Calculated properties

## cassiterite (O2Sn), Sn-site Cu (Cu(Sn)), charge 0, spin 3/2, about C2v symmetry, nucleus: Cu with 6 O at 1.92 to 2.08 Å, part of the defect and with the most spin
HSE results
remark: transition-metal guests' couplings missed their lab check; the ground state is unsure; much of the isotropic part may be the PAW potential's error; the orbital term is left out, and may be large
isotropic hyperfine coupling constant a_iso for ⁶³Cu: -202 MHz

## alpha-quartz O2Si, Ga-Cu pair (Ga(Si)–Cu(i)), charge +1, spin 1/2, about C1 symmetry, nucleus: Cu with 4 O at 1.85 to 2.37 Å, part of the defect and with the most spin
PBEsol on HSE06 geometries results
remark: transition-metal guests' couplings missed their lab check; much of the isotropic part may be the PAW potential's error; the orbital term is left out, and may be large
isotropic hyperfine coupling constant a_iso for ⁶³Cu: 13.2 MHz

## zinc-blende BN, Cu dopant on a B site, charge +1, spin 3/2, about Td symmetry, nucleus: Cu with 4 N at 1.80 Å, part of the defect and with the most spin
r2SCAN on HSE06 geometries results
remark: transition-metal guests' couplings missed their lab check; much of the isotropic part may be the PAW potential's error; the orbital term is left out, and may be large
isotropic hyperfine coupling constant a_iso for ⁶³Cu: -178 MHz

## wurtzite OZn (P63mc), Cu-Mg pair (Cu(Zn)–Mg(Zn)), charge 0, spin 1/2, about C1 symmetry, nucleus: Cu with 4 O at 1.89 to 2.04 Å, part of the defect and with the most spin
DD-PBE0 on HSE06 geometries results
remark: transition-metal guests' couplings missed their lab check; much of the isotropic part may be the PAW potential's error; the orbital term is left out, and may be large
isotropic hyperfine coupling constant a_iso for ⁶³Cu: -218 MHz